HSE predicts that V_O defect in the interface region of a-La2O3 on a-HfO2 (layer: amorphous HfO2, distance from interface 2: 2.2 Å, bonded atoms: 4 Hf) (remark: one site in one model; a metastable level; this method missed its lab check; includes rebonding) has a vertical charge transition level above the VBM of amorphous La2O3 (charge +1 → 0) of 4.34 eV, an E_relax after vertical transition (+1 → 0) of 1.12 eV, a vertical charge transition level above the VBM of amorphous La2O3 (charge 0 → +1) of 2.01 eV, an E_relax after vertical transition (0 → +1) of 1.21 eV and a ΔQ (+1/0) of 8.7 amu^½ Å.